DFT results

NiPtAl2 (space group P4/mmm, #123) by PET-OMAD-S (machine-learned potential) (remark: doubtful: the cell and its end members may not have kept one structure) -> mixing enthalpy with respect to Pm-3m NiAl and Pm-3m PtAl 10.94 meV/atom
Ni3PtAl4 (space group Im-3m, #229) by EAM (force field) -> mixing enthalpy with respect to Pm-3m NiAl and Pm-3m PtAl 10.39 meV/atom